DFT results

We ran ωB97M-V//ωB97X-D3(BJ) on gaseous CH3CHC(O)CH3 (remark: not checked against measurements) and found that its adiabatic ionization energy (the cation is rearranged) is 6.91 eV.